First-principles data

| Compound | Space group | System | Theory | Remark | Density of states within about 0.2 eV of the Fermi energy [states/eV per atom] |
|---|---|---|---|---|---|
| Ti₂CO | R-3m | - | PBEsol | - | 0.411 |
| CuAl3 | P4/mmm | (110) surface, 3.9 Å film | PBEsol | doubtful: the k-mesh, or the interpolation on it, may be too coarse | 0.571 |
| C49 HfSi₂ (110) surface | - | 7.1 Å thin film | PW91 | - | 0.404 |
| rutile RuO₂ (001) surface | - | 20.1 Å thin film | r2SCAN | - | 0.449 |